Calculated properties

Compound; System; Functional; Remark; Weakening of adsorption relative to the clean surface (positive if weaker) [eV]
NH2(ad) on a Mo(110) slab preloaded with 1.7 acac ligands per nm²; 1.75 nm² cell, acac: acetylacetonate; RPBE//rev-vdW-DF2; "the same calculation in rev-vdW-DF2 missed its lab check on clean surfaces; the search may have missed a lower arrangement of the layer; the clean surface's cell may differ in width"; 0.12